DFT results

Within HSE06 at r2SCAN's lattice, Ge-site P paired with the Ge vacancy (P_Ge–V_Ge) in quartz-type GeO₂ (C1 geometry, q = -1) (remark: further local modes may be missing) is found to have a minimum P-O bond distance at the defect site of 1.459 Å and an O–O bond length at the defect of 1.438 Å.